Formula, Symmetry, Case, Method, Surface energy γ [J m-2]
orthorhombic ordered Hf1.5Zr0.5O3(001) surface, Cmm2, -, r²SCAN, 1.5
Cs5RbPtTe2, Pnma, (100) surface, r²SCAN+rVV10, 0.3
NaAcTe2, R-3m, (0001) surface, r²SCAN+rVV10, 0.4
LaGaTe2, P21/m, (001) surface, r²SCAN+rVV10, 0.6
TiCuGe, Pnma, (210) surface, r²SCAN, 1.5
hexagonal Ti-Cd compound TiCd3(10-11) surface, P-6m2, -, r²SCAN+rVV10, 1.1
trigonal SrZr4Al2C3 (strontium zirconium aluminum carbide), P-3m1, (0001) slab, r²SCAN, 0.7
orthorhombic LiGaSe2 (lithium gallium selenide), Pna2_1, (010) slab, r²SCAN+rVV10, 0.5